DFT results

Q: What does PBEsol on HSE06 geometries give for a Pt interstitial in Si-I (defect charge +1, spin quantum number 1/2, local symmetry approx. C2h) (remark: probably depends on the cell's size)?
A: The total spin population on the Pt atoms is 0.03 electrons and the total spin population on the Si atoms is 0.97 electrons.